First-principles data

| crystal | case | theory | remark | min. O-Cu bond distance [angstrom] | length of the longest oxygen–copper bond [angstrom] | interatomic distance of the O-Hf bond (substrate to adsorbate) [angstrom] |
|---|---|---|---|---|---|---|
| pristine Cu$_{2}$O (111) facet | surface O atom (bonded to 3 Cu, and to Hf of the adsorbate; 0.1 Å above the adsorbate-free surface's top heavy atom) beside reacted Hf(MeCp)2Me(OMe) (split into C13H17HfO (on O) and CH3 (on Cu)), 0.81 nm⁻² coverage | r2SCAN+rVV10 | another termination may be more stable; the surface is metastable, as it has a lower form; includes a rearrangement of the slab; other products may be lower | 1.87 | 1.93 | 2.09 |